Calculated properties

[r2SCAN+rVV10] GdYPBr2 in P3m1: principal component of the electric field gradient at the phosphorus site = 0.39 ×10²¹ V/m², EFG asymmetry parameter η at the P site = 0.06